Simulation summary

1. copper cobaltite (CuCo<sub>2</sub>O<sub>4</sub>) in I4<sub>1</sub>/amd: r2SCANh computed band gap 1.72 eV [experimental value: CuCo2O4 (spinel, Fd-3m): optical gap 1.38 eV (powder, direct transition, 32 nm crystallites, diffuse reflectance)]
2. antifluorite dipotassium monosulfide: HSEsol computed band gap 3.30 eV